First-principles data

Compound  Symmetry  Functional  Remark  Result
CdRhBr6  R-3, #148  r²SCAN  -  N(E) within ~0.2 eV of E_F 0.780 states/eV per atom
cesium hexachlorocerate(IV) (Cs2CeCl6)  Fm-3m, #225  GGA-PBEsol  doubtful  orientationally averaged effective hole mass (harmonic average) 2.173 m₀
ordered Ba0.25Sr0.75S  P4/mmm, #123  r²SCAN  -  elastic constant C13 18.42 GPa; elastic constant C33 112.8 GPa; elastic constant C44 24.59 GPa; isotropic Poisson ratio (VRH) 0.236; speed of sound (longitudinal, polycrystalline) 4.951 km/s; polycrystalline transverse sound velocity 2.910 km/s
BaMgAg2Al  I-4m2  r²SCAN  -  N(E) within ~0.2 eV of E_F 0.535 states/eV per atom